Computed values

Within hybrid DFT (HSE06), interstitial Ta in monoclinic HfO2 (P21/c) (charge +2, spin 1/2, about C1 symmetry, nucleus: O with 3 Hf at 2.11 to 2.32 Å and 1 Ta at 2.19 Å, 2.19 Å from the atom with the most spin) is found to have a smallest-magnitude principal value of the ¹⁷O hyperfine tensor of -0.06 MHz, an intermediate-magnitude principal value of the ¹⁷O hyperfine tensor of 1.40 MHz, a ¹⁷O A-tensor eigenvalue of largest magnitude of -8.21 MHz and a core-polarization contribution to the ¹⁷O isotropic hyperfine coupling constant of 1.31 MHz.
The V_O–C_Si pair in alpha-quartz SiO2 (charge +1, spin 1/2, about C1 symmetry, nucleus: O with 2 Si at 1.62 Å, 1.62 Å from the atom with the most spin, the lower in isotropic coupling's size of 2 such) was studied in hybrid DFT (HSE06) (remark: this charge is never the stable one), where its smallest-magnitude principal value of the ¹⁷O hyperfine tensor equals -79.8 MHz, its intermediate-magnitude principal value of the ¹⁷O hyperfine tensor equals -80.8 MHz, its ¹⁷O A-tensor eigenvalue of largest magnitude equals -102 MHz and its core-polarization contribution to the ¹⁷O isotropic hyperfine coupling constant equals 3.91 MHz.
V_O in cubic Y2O3 (Ia-3) (charge +1, spin 1/2, about C1 symmetry, nucleus: O with 4 Y at 2.21 to 2.37 Å, 2.21 Å from the atom with the most spin) was studied in hybrid DFT (HSE06), where its smallest-magnitude principal value of the ¹⁷O hyperfine tensor equals -8.05 MHz, its intermediate-magnitude principal value of the ¹⁷O hyperfine tensor equals -8.49 MHz, its ¹⁷O A-tensor eigenvalue of largest magnitude equals -17.4 MHz and its core-polarization contribution to the ¹⁷O isotropic hyperfine coupling constant equals 2.19 MHz.
Within hybrid DFT (HSE06), Si_Zr in baddeleyite (ZrO2) (charge +1, spin 1/2, about C1 symmetry, nucleus: O with 2 Zr at 2.08 to 2.12 Å and 1 O at 2.38 Å, with the most spin) is found to have a smallest-magnitude principal value of the ¹⁷O hyperfine tensor of 76.0 MHz, an intermediate-magnitude principal value of the ¹⁷O hyperfine tensor of 78.3 MHz, a ¹⁷O A-tensor eigenvalue of largest magnitude of -288 MHz and a core-polarization contribution to the ¹⁷O isotropic hyperfine coupling constant of 105 MHz.